Simulation summary

| Crystal | Case | Method | Remark | Result |
|---|---|---|---|---|
| bare Pt(111) surface | reaction Hf(NMe2)4 → Hf(NMe2)3* + NMe2* (Hf(NMe2)4 = tetrakis(dimethylamido)hafnium) at a full inhibitor layer of 3-hexyne (bound by hexyne → C6H9* + ½ H2; 3.0 per nm²), surface cell area 1.67 nm², p = 10 Pa | transition-state theory on r2SCAN+rVV10 | not checked against measurements; from a constrained structure, not a true saddle; with estimated vibrations | log10 of the prefactor of the reaction from the adsorbed state in s⁻¹ at 250 °C 7.9; base-10 logarithm of the unimolecular rate constant from the adsorbed state in s⁻¹ at 250 °C -35.3 |
| Cu2O(100) with 5.6 bridging OH per nm² (a model of copper's native oxide) | reaction HfCl4 → HfCl3* + Cl* at a full inhibitor layer of bis(dimethylamino)dimethylsilane (bound by SiMe2(NMe2)2 + H* → SiC4H12N* + C2H7N; 1.4 per nm²), less one molecule per cell,, 1.43 nm² cell, gas at 10 Pa | transition-state theory on r2SCAN+rVV10 | not checked against measurements; from a constrained structure, not a true saddle; the top lies beyond the product, and no barrier on the way was located; with estimated vibrations | log10 of the prefactor of the reaction from the adsorbed state in s⁻¹ at 250 °C 13.1 |
| amorphous Si₃N₄ with surface densities of 4.3 NH₂ and 4.3 NH per nm² | reaction [C4H7O2]* + MoCl5 → Cl* + [C4H7O2]MoCl4 at a full inhibitor layer of butanoic acid (bound by nPrCOOH + NH2* → C4H7O2* + NH3; 4.3 per nm²), less one molecule per cell,, surface cell area 1.16 nm², p = 10 Pa | transition-state theory on r2SCAN+rVV10 | not checked against measurements; an unconfirmed saddle; its edge-sharing tetrahedra may be unusually reactive; one patch of a glass that a learned potential made; the slab has a lower form; with estimated vibrations | log10 of the prefactor of the reaction from the adsorbed state in s⁻¹ at 400 °C 13.2; base-10 logarithm of the unimolecular rate constant from the adsorbed state in s⁻¹ at 400 °C -3.3 |
| bare Cu(111) | reaction HfCp(NMe2)3 → Hf(C5H5)(NMe2)2* + NMe2* (HfCp(NMe2)3 = (cyclopentadienyl)tris(dimethylamido)hafnium) at a full inhibitor layer of 1,3-dimethylimidazol-2-ylidene (bound by IMe → C5H7N2* + ½ H2; 3.4 per nm²), less one molecule per cell,, 1.48 nm² cell, gas at 10 Pa | transition-state theory on r2SCAN+rVV10 | not checked against measurements; the inhibitors move aside, over an unknown barrier; with estimated vibrations | log10 of the prefactor of the reaction from the adsorbed state in s⁻¹ at 250 °C 9.8; base-10 logarithm of the unimolecular rate constant from the adsorbed state in s⁻¹ at 250 °C -18.1 |
| bare W(110) surface | reaction HfCp(NMe2)3 → Hf(NMe2)3* + C5H5* (HfCp(NMe2)3 = (cyclopentadienyl)tris(dimethylamido)hafnium), surface cell area 1.13 nm², p = 10 Pa | transition-state theory on r2SCAN+rVV10 | this method missed its lab check on sticking probabilities; a higher saddle may lie on the way; crowded by its periodic images; the adsorbed molecule has a nearly broken bond; the saddle may be that of another motion; with estimated vibrations | log10 of the prefactor of the reaction from the adsorbed state in s⁻¹ at 250 °C 10.8; base-10 logarithm of the unimolecular rate constant from the adsorbed state in s⁻¹ at 250 °C -3.1 |
| amorphous Al₂O₃ with 7.2 OH per 100 Å² of surface | reaction Mo(NMe2)4 → Mo(NMe2)3* + NMe2* (with one of the surface's OH pulled off it and onto the Mo in the product's settled form, so that the unit has no bond to the surface; Mo(NMe2)4 = tetrakis(dimethylamido)molybdenum), surface cell area 1.11 nm², p = 10 Pa | transition-state theory on r2SCAN+rVV10 | this method missed its lab check on sticking probabilities; a higher saddle may lie on the way; a lower, reacted state exists; a structure isn't fully relaxed; crowded by its periodic images; one patch of a glass that a learned potential made; other bonds change too; the slab has a lower form; with estimated vibrations | log10 of the prefactor of the reaction from the adsorbed state in s⁻¹ at 250 °C 12.6; base-10 logarithm of the unimolecular rate constant from the adsorbed state in s⁻¹ at 250 °C -0.9 |
| bare TiN(100) | reaction [C5H7O2]* + Ru(dmbd)(CO)3 → [C5H7O2]Ru(dmbd)(CO)2* + CO (Ru(dmbd)(CO)3 = tricarbonyl(2,3-dimethylbutadiene)ruthenium) at a full inhibitor layer of acetylacetone (enol) (bound by Hacac → C5H7O2* + ½ H2; 3.4 per nm²), 1.78 nm² cell, gas at 10 Pa | transition-state theory on r2SCAN+rVV10 | not checked against measurements; from a constrained structure, not a true saddle; its electronic state is in doubt; with estimated vibrations | log10 of the prefactor of the reaction from the adsorbed state in s⁻¹ at 250 °C 11.1; base-10 logarithm of the unimolecular rate constant from the adsorbed state in s⁻¹ at 250 °C -39.7 |
| amorphous SiO₂ with 4.1 OH per 100 Å² of surface | reaction [C5H9O2]* + HfCp(NMe2)3 → NMe2* + [C5H9O2]Hf(C5H5)(NMe2)2 (HfCp(NMe2)3 = (cyclopentadienyl)tris(dimethylamido)hafnium) at a full inhibitor layer of pivalic acid (bound by tBuCOOH + OH* → C5H9O2* + H2O; 2.8 per nm²), surface cell area 1.45 nm², p = 10 Pa | transition-state theory on r2SCAN+rVV10 | not checked against measurements; a spectator ligand has slipped on or left its metal; one patch of a glass that a learned potential made; the slab has a lower form; with estimated vibrations | log10 of the prefactor of the reaction from the adsorbed state in s⁻¹ at 250 °C 9.1; base-10 logarithm of the unimolecular rate constant from the adsorbed state in s⁻¹ at 250 °C -14.5 |
| hydroxylated (1̄11) surface of monoclinic ZrO₂, with 4.5 bridging OH groups per nm² | reaction O-H* + Hf(NMe2)4 → O-Hf(NMe2)3* + HNMe2 (Hf(NMe2)4 = tetrakis(dimethylamido)hafnium) at a full inhibitor layer of butylphosphonic acid (bound by BuPO3H2 + OH* → PC4H10O3* + H2O; 4.5 per nm²), surface cell area 1.33 nm², p = 10 Pa | transition-state theory on r2SCAN+rVV10 | not checked against measurements; from a constrained structure, not a true saddle; the reference layer relaxed to a lower form; with estimated vibrations | log10 of the prefactor of the reaction from the adsorbed state in s⁻¹ at 250 °C 7.1; base-10 logarithm of the unimolecular rate constant from the adsorbed state in s⁻¹ at 250 °C -98.2 |
| bare Ru(0001) surface | reaction Ru(acac)2(CO)2 → Ru(acac)(CO)2* + acac* (Ru(acac)2(CO)2 = bis(acetylacetonato)dicarbonylruthenium) at a full inhibitor layer of (dimethylamino)trimethylsilane (bound by SiMe3(NMe2) → SiC5H14N* + ½ H2; 1.9 per nm²), surface cell area 1.57 nm², p = 10 Pa | transition-state theory on r2SCAN+rVV10 | not checked against measurements; from a constrained structure, not a true saddle; the inhibitors move aside, over an unknown barrier; with estimated vibrations | log10 of the prefactor of the reaction from the adsorbed state in s⁻¹ at 250 °C 13.1; base-10 logarithm of the unimolecular rate constant from the adsorbed state in s⁻¹ at 250 °C 1.7 |
| bare Mo(110) surface | reaction [C5H13O2Si]* + Mo(PhEt)2 → [C5H13O2Si]Mo(PhEt)* + PhEt (Mo(PhEt)2 = bis(ethylbenzene)molybdenum) at a full inhibitor layer of trimethoxy(propyl)silane (bound by Si(nPr)(OMe)3 → SiC5H13O2* + CH2O* + ½ H2; 2.0 per nm²), surface cell area 1.54 nm², p = 10 Pa | transition-state theory on r2SCAN+rVV10 | not checked against measurements; from a constrained structure, not a true saddle; with estimated vibrations | log10 of the prefactor of the reaction from the adsorbed state in s⁻¹ at 250 °C 12.5; base-10 logarithm of the unimolecular rate constant from the adsorbed state in s⁻¹ at 250 °C -2.5 |
| amorphous HfO₂ with 6.7 OH per 100 Å² of surface | reaction Si(nBu)(OH)3 → C4H11O3Si* + H* (by O-H scission; Si(nBu)(OH)3 = butyltrihydroxysilane), surface cell area 1.19 nm², p = 10 Pa | transition-state theory on r2SCAN+rVV10 | this method missed its lab check on sticking probabilities; one patch of a glass that a learned potential made; other bonds change too | log10 of the prefactor of the reaction from the adsorbed state in s⁻¹ at 250 °C 12.9; base-10 logarithm of the unimolecular rate constant from the adsorbed state in s⁻¹ at 250 °C 11.3 |
| amorphous Si₂N₂O (1.7 NH₂/nm², 3.4 OH/nm², 3.4 NH/nm²) | reaction O-[C3H9Si]* + MoCl5 → O-MoCl4* + [C3H9Si]Cl at a full inhibitor layer of (dimethylamino)trimethylsilane (bound by SiMe3(NMe2) + H* → SiC3H9* + C2H7N; 2.5 per nm²), surface cell area 1.18 nm², p = 10 Pa | transition-state theory on r2SCAN+rVV10 | not checked against measurements; from a constrained structure, not a true saddle; its edge-sharing tetrahedra may be unusually reactive; one patch of a glass that a learned potential made; the slab has a lower form; with estimated vibrations | log10 of the prefactor of the reaction from the adsorbed state in s⁻¹ at 400 °C 9.6; base-10 logarithm of the unimolecular rate constant from the adsorbed state in s⁻¹ at 400 °C -4.6 |
| amorphous Ta₂O₅ with 4.7 OH per 100 Å² of surface | reaction O-H* + MoO2Cl2 → O-MoOCl2(OH)* at a full inhibitor layer of butylphosphonic acid (bound by BuPO3H2 + OH* → PC4H10O3* + H2O; 4.7 per nm²), less one molecule per cell,, surface cell area 1.27 nm², p = 10 Pa | transition-state theory on r2SCAN+rVV10 | not checked against measurements; a surface atom is drawn up, over an unknown barrier; an unconfirmed saddle; one patch of a glass that a learned potential made; the reference layer relaxed to a lower form; the slab has a lower form; with estimated vibrations | log10 of the prefactor of the reaction from the adsorbed state in s⁻¹ at 400 °C 12.3; base-10 logarithm of the unimolecular rate constant from the adsorbed state in s⁻¹ at 400 °C -4.3 |
| amorphous TiO₂ with 4.1 OH per 100 Å² of surface | reaction MoCl5 → MoCl4* + Cl* at a full inhibitor layer of bis(dimethylamino)dimethylsilane (bound by SiMe2(NMe2)2 + H* → SiC4H12N* + C2H7N; 2.0 per nm²), less one molecule per cell,, surface cell area 1.46 nm², p = 10 Pa | transition-state theory on r2SCAN+rVV10 | not checked against measurements; from a constrained structure, not a true saddle; one patch of a glass that a learned potential made; with estimated vibrations | log10 of the prefactor of the reaction from the adsorbed state in s⁻¹ at 400 °C 12.4; base-10 logarithm of the unimolecular rate constant from the adsorbed state in s⁻¹ at 400 °C 8.2 |